First-principles data

Compound  Functional  Heat of formation [eV per atom]  measured
rock-salt lanthanum monobismuthide  PBE  -1.07  formation enthalpy -53 kcal/mol (NaCl type)